{"formula": "Zr₃Mo₃Bi₂", "sg": "R32, #155", "xc": "GGA-PBE", "formation energy [eV per atom]": 0.06}
{"formula": "CuAu-ordered In₀.₅Ga₀.₅Sb", "sg": "P4̄m2, #115", "case": "-1% (001) biaxial strain", "xc": "GGA-PBEsol", "ε_⊥ (normal to the (001) plane) [%]": 1.007}